Calculated properties

rhombohedral Co2Ag2Cu (space group R3m, #160), (11-20) facet, 6.6 Å film by DFT-r2SCAN -> net spin moment 0.78 μ_B/atom